Simulation summary

With DFT (PBE), we obtain for a thin (10-10)-oriented layer of Ni (roughly 9 Å in thickness, outermost Ni sites occupied by Au) a net spin moment of 0.45 μB per atom.